{"formula": "NbSrNa5P4", "sg": "Cc", "xc": "hybrid DFT (HSE06)", "calculated band gap [eV]": 1.91}